Simulation summary

Within ωB97M-V//ωB97X-D3(BJ), the gas-phase dissociative ionization e⁻ + NbO(OMe)3 → NbO(OMe)2 + OCH3⁺ (rearranged) + 2 e⁻ (remark: not checked against measurements) is found to have a thermochemical threshold energy at 0 K of 11.70 eV.

Within B2GP-PLYP-D3(BJ)//ωB97X-D3(BJ), the gas-phase dissociative ionization e⁻ + IrCp(OH2) → IrCp + H2O⁺ + 2 e⁻ (remark: not checked against measurements; a ground state's spin is unsure) is found to have a thermochemical threshold energy at 0 K of 13.39 eV.

Within ωB97M-V//ωB97X-D3(BJ), the gas-phase dissociative electron attachment e⁻ + RhBr4 → RhBr3⁻ + Br (remark: not checked against measurements; unsure, as CCSD(T) disagrees; a ground state's spin is unsure) is found to have a thermochemical threshold energy at 0 K of -2.82 eV.

Within PBE0-D3(BJ)//ωB97X-D3(BJ), gas-phase CO⁺ formation via e⁻ + Mo(CO)4(NH3) → Mo(CO)3(NH3) + CO⁺ + 2e⁻ (remark: not checked against measurements) is found to have a thermochemical threshold energy at 0 K of 15.64 eV.

Within CCSD(T)//ωB97X-D3(BJ), the gas-phase dissociative electron attachment e⁻ + SiMeI3 → SiMeI2⁻ + I (remark: not checked against measurements) is found to have a thermochemical threshold energy at 0 K of 0.35 eV.

Within ωB97M-V//ωB97X-D3(BJ), the gas-phase ion-pair formation e⁻ + Ni(PMe3) → Ni⁻ + PMe3⁺ + e⁻ (remark: not checked against measurements; unsure, as CCSD(T) disagrees; the double hybrid and the other functionals disagree; a ground state's spin is unsure) is found to have a thermochemical threshold energy at 0 K of 7.82 eV.

the gas-phase dissociative electron attachment e⁻ + HfBr(NMe2)3 → Hf(NMe2)3⁻ + Br was studied in r²SCAN-D4//ωB97X-D3(BJ) (remark: not checked against measurements), where its thermochemical threshold energy at 0 K equals 4.94 eV.

the gas-phase dissociative ionization e⁻ + GeHEt2 → GeHEt⁺ + C2H5 + 2 e⁻ was studied in r²SCAN-D4//ωB97X-D3(BJ) (remark: not checked against measurements), where its thermochemical threshold energy at 0 K equals 9.99 eV.

Within CCSD(T)//ωB97X-D3(BJ), the gas-phase electron–ZnI2 collision process yielding the ZnI⁺ fragment ion, a neutral I atom and 2 free electrons (remark: not checked against measurements) is found to have a thermochemical threshold energy at 0 K of 11.47 eV.

Within B2GP-PLYP-D3(BJ)//ωB97X-D3(BJ), the gas-phase dissociative electron attachment e⁻ + HOCH2CH2OH → CH2OH⁻ + CH2OH (parent molecule: ethylene glycol) (remark: not checked against measurements) is found to have a thermochemical threshold energy at 0 K of 3.80 eV.

Within PBE0-D3(BJ)//ωB97X-D3(BJ), the gas-phase dissociative electron attachment e⁻ + Mo(dmae)2 → Mo(dmae)⁻ (rearranged) + dmae (dmae: 2-dimethylaminoethoxo) (remark: not checked against measurements; a ground state's spin is unsure) is found to have a thermochemical threshold energy at 0 K of 4.63 eV.

TiCl⁻ formation by electron attachment to gas-phase TiClI with loss of a neutral iodine atom was studied in r²SCAN-D4//ωB97X-D3(BJ) (remark: not checked against measurements), where its thermochemical threshold energy at 0 K equals 2.68 eV.

Within B2GP-PLYP-D3(BJ)//ωB97X-D3(BJ), the gas-phase dissociative ionization e⁻ + SiMe3(StBu) → SiMe3 + StBu⁺ (rearranged) + 2 e⁻ (remark: not checked against measurements) is found to have a thermochemical threshold energy at 0 K of 10.16 eV.

Within ωB97M-V//ωB97X-D3(BJ), dissociative electron attachment to gas-phase YCl2(NCO) yielding Cl⁻ and YCl(NCO) (remark: not checked against measurements) is found to have a thermochemical threshold energy at 0 K of 1.77 eV.

Within B2GP-PLYP-D3(BJ)//ωB97X-D3(BJ), the gas-phase dissociative electron attachment e⁻ + MoO2HCl → MoO2H⁻ + Cl (remark: not checked against measurements) is found to have a thermochemical threshold energy at 0 K of 2.57 eV.

Within r²SCAN-D4//ωB97X-D3(BJ), the gas-phase ion-pair process e⁻ + P(NCO)3 → P(NCO)2⁺ + NCO⁻ + e⁻ (remark: not checked against measurements) is found to have a thermochemical threshold energy at 0 K of 8.00 eV.

Within CCSD(T)//ωB97X-D3(BJ), the electron-induced heterolytic cleavage RuO2H2 → Ru(O)H2⁺ + O⁻ with isomerization of the cation in the gas phase (remark: not checked against measurements; some of this molecule's thresholds have a large triples correction) is found to have a thermochemical threshold energy at 0 K of 12.39 eV.

Within ωB97M-V//ωB97X-D3(BJ), the gas-phase ion-pair process e⁻ + CuF(NH2) → CuF⁺ + NH2⁻ + e⁻ (remark: not checked against measurements) is found to have a thermochemical threshold energy at 0 K of 12.27 eV.

the AsBr + F⁺ + 2e⁻ channel in the electron ionization of gas-phase AsFBr was studied in PBE0-D3(BJ)//ωB97X-D3(BJ) (remark: not checked against measurements), where its thermochemical threshold energy at 0 K equals 21.66 eV.

Within r²SCAN-D4//ωB97X-D3(BJ), the process e⁻ + HfCl(NH2) → HfCl⁻ + NH2 (DEA, gas phase) (remark: not checked against measurements; the spin-orbit correction may lower a closed shell slightly too much) is found to have a thermochemical threshold energy at 0 K of 3.95 eV.

Within CCSD(T)//ωB97X-D3(BJ), the gas-phase dissociative electron attachment e⁻ + OsH2 → OsH⁻ + H (remark: not checked against measurements; a ground state's spin is unsure; spin-contaminated) is found to have a thermochemical threshold energy at 0 K of 1.79 eV.

Within r²SCAN-D4//ωB97X-D3(BJ), the gas-phase dissociative ionization e⁻ + Ru(CO)2(CNMe) → Ru(CO)2⁺ + CNMe + 2 e⁻ (CNMe: methyl isocyanide) (remark: not checked against measurements) is found to have a thermochemical threshold energy at 0 K of 9.61 eV.

the electron-induced heterolytic cleavage SnHCl2 → SnHCl⁺ + Cl⁻ with isomerization of the cation in the gas phase was studied in CCSD(T)//ωB97X-D3(BJ) (remark: not checked against measurements), where its thermochemical threshold energy at 0 K equals 7.41 eV.

Within ωB97M-V//ωB97X-D3(BJ), MoO2I⁻ formation by electron attachment to gas-phase MoO2I2 with loss of a neutral iodine atom (remark: not checked against measurements; unsure, as CCSD(T) disagrees) is found to have a thermochemical threshold energy at 0 K of -0.15 eV.

the gas-phase dissociative ionization e⁻ + HfOBr → HfO + Br⁺ + 2 e⁻ was studied in B2GP-PLYP-D3(BJ)//ωB97X-D3(BJ) (remark: not checked against measurements), where its thermochemical threshold energy at 0 K equals 15.32 eV.

electron-impact ion-pair formation from gas-phase GeCl2(OH2) producing GeCl2⁻ and H2O⁺ was studied in B2GP-PLYP-D3(BJ)//ωB97X-D3(BJ) (remark: not checked against measurements), where its thermochemical threshold energy at 0 K equals 11.57 eV.

the gas-phase ion-pair dissociation e⁻ + BCl2(NH2) → BCl(NH2)⁺ + Cl⁻ + e⁻ was studied in r²SCAN-D4//ωB97X-D3(BJ) (remark: not checked against measurements), where its thermochemical threshold energy at 0 K equals 8.44 eV.

the gas-phase dissociative ionization e⁻ + TeCl(NMe2) → Te(NMe2) + Cl⁺ + 2 e⁻ was studied in B2GP-PLYP-D3(BJ)//ωB97X-D3(BJ) (remark: not checked against measurements), where its thermochemical threshold energy at 0 K equals 15.56 eV.

Within B2GP-PLYP-D3(BJ)//ωB97X-D3(BJ), the gas-phase electron-impact dissociative ionization e + Ga(NCO)3 → Ga(NCO)2⁺ + NCO + 2e (remark: not checked against measurements) is found to have a thermochemical threshold energy at 0 K of 12.34 eV.

the gas-phase ion-pair formation e⁻ + CuH2 → CuH⁺ + H⁻ + e⁻ was studied in ωB97M-V//ωB97X-D3(BJ) (remark: not checked against measurements), where its thermochemical threshold energy at 0 K equals 9.92 eV.

the gas-phase dissociative electron attachment e⁻ + InMe(NMe2) → InMe + NMe2⁻ was studied in B2GP-PLYP-D3(BJ)//ωB97X-D3(BJ) (remark: not checked against measurements), where its thermochemical threshold energy at 0 K equals 0.60 eV.

dissociative attachment of a free electron to an isolated FeS molecule producing Fe and S⁻ was studied in ωB97M-V//ωB97X-D3(BJ) (remark: not checked against measurements), where its thermochemical threshold energy at 0 K equals 0.89 eV.